Simulation summary

We ran LDA on anatase TiO2:Mg (1 Mg replacing Ti, 1 O vacancy, 16-formula-unit cell) (lowest arrangement found, stress-free, space group Pm, the ideal anatase cell's axes a ≤ b) (remark: not checked against measurements; includes local shifts around the defects) and found that its mean polar displacement of Ti along a is 0.000 Å, its mean polar displacement of Ti along b is 0.001 Å and its mean polar displacement of Ti along c is 0.003 Å.

We ran r²SCAN on B segregated to the coincidence interface between Mo(110) and Si-terminated 3C-SiC(111) (one solute atom per 0.84 nm², matched at 6:5 surface cells, rotated by 19.5°, SiC strained by 2.3% and 0.2%) (remark: this method missed its lab check; an idealized interface, with no sites tried inside the SiC; includes a transfer of charge that parted faces wouldn't have) and found that its Rice-Wang change in the work of separation per solute atom (negative if embrittling) (solute on the SiC fracture surface) is -0.22 eV and its change in the work of separation per area (solute on the SiC fracture surface) is -0.04 J/m².

When the gas-phase reaction Al(CH3CH(CH2)CH3)2(CH3) → AlH(CH3CH(CH2)CH3)(CH3) + CH3C(CH2)CH3 is calculated with r²SCAN+rVV10//PBE0-D3(BJ) (remark: the same calculation in ωB97M-V missed its lab check), the reaction enthalpy at 298 K is 107.0 kJ/mol.

When a Cl atom (bonded to Al) of intact adsorbed AlCl3 on bare amorphous InGaZnO4 (coverage 0.86 per nm²) is calculated with r²SCAN ΔSCF on r²SCAN+rVV10 geometries (remark: its lab check passed, but had no case like this; one small patch, and a learned potential made the glass), the core-level Cl 2p3/2 binding energy (from the vacuum level of the adsorbate-free surface, calibrated to one measured line) is 204.30 eV.

We ran r²SCAN on r²SCAN+rVV10 geometries on the adsorbed product of the step O-Hf(NEtMe)2(OH)* + H2O → O-Hf(NEtMe)(OH)2* + HNEtMe (earlier: Hf(NEtMe)4 binds at O-H and loses NEtMe as HNEtMe, then H2O replaces the grafted group's NEtMe with OH, releasing HNEtMe) on α-cristobalite SiO2(101) with 4.9 single silanols per nm² (coverage 0.61 per nm²) (remark: the product may have lower forms) and found that its shift of the vacuum level by the adsorbate (relative to the adsorbate-free surface) is -0.56 eV.

We ran B2GP-PLYP-D3(BJ)//ωB97X-D3(BJ) on the F-loss channel forming PCl⁻ in DEA to gaseous PFCl (remark: not checked against measurements) and found that its thermochemical threshold energy at 0 K is 3.70 eV.

When wurtzite GaN alloyed with B at 4.17% of the cation sites ((0001) film at +1% biaxial strain, one quasi-random Ga46B2N48 cell, single domain) is calculated with LDA (remark: not checked against measurements), the elastic constant C11 is 357 GPa, the elastic constant C12 is 124 GPa, the elastic constant C13 is 98 GPa, the elastic constant C33 is 399 GPa and the elastic constant C44 is 101 GPa.

When an O atom (bonded to 3 Si at 1.77 to 1.81 Å; 1.8 Å from the defect's centre; 3.7 Å into the amorphous SiO2 from the interface) at a Si dangling bond (backed by three O) (charge +1; 4.0 Å into the amorphous SiO2 from the interface) in a stack of SiO2 on Si(110) is calculated with HSE (remark: one small model of the interface; atoms move off their sites), the intrinsic-atomic-orbital (IAO) charge of O (ground state) is -0.83 e.

We ran DD-RSH-CAM on a Sn-for-Si substitution (SnSi) in alpha-trisilicon tetranitride in P31c (on the 6c site with 4 N neighbours at a mean 1.74 Å) (remark: this charge state isn't settled) and found that its distance from the Sn atom to its nearest neighbour, N (charge +1) is 1.93 Å, its displacement of the Sn atom from the lattice site (charge +1) is 0.16 Å, its distance from the Sn atom to its nearest neighbour, N (charge 0) is 1.94 Å, its displacement of the Sn atom from the lattice site (charge 0) is 0.09 Å, its distance from the Sn atom to its nearest neighbour, N (charge -2) is 2.14 Å and its displacement of the Sn atom from the lattice site (charge -2) is 1.79 Å.

We ran scalar-relativistic r²SCAN on the helium–sodium neutral-atom pair in isolation (lowest electronic state found, classical scattering by the repulsive part of the potential, Na striking He at rest, by laboratory energy) (remark: not checked against measurements) and found that its nuclear stopping cross section (at 674 eV) is 166 eV Å², its nuclear stopping cross section (at 2023 eV) is 182 eV Å², its nuclear stopping cross section (at 6744 eV) is 189 eV Å² and its nuclear stopping cross section (at 20231 eV) is 160 eV Å².

When the product complex for the gas-phase ligand-exchange reaction Al(CH3)2Cl + AlH3 → AlH(CH3)2 + AlH2Cl (singlet) is calculated with PBE0-D3(BJ)//ωB97X-D3(BJ) (remark: not checked against measurements), the enthalpy at 298 K relative to the separated reactants is -136.0 kJ/mol.

We ran r²SCAN on amorphous gallium zinc oxide (Ga:Zn = 1:1 in atomic ratio) with interstitial hydrogen (charge -1, with H bonded to Zn at 1.59 Å, and 2.61 Å from the nearest O) (remark: a learned potential made the glass; this method's wavenumbers just missed their lab check) and found that its highest harmonic wavenumber of H is 1654 cm-1 and its Bader charge of H is -0.43 e.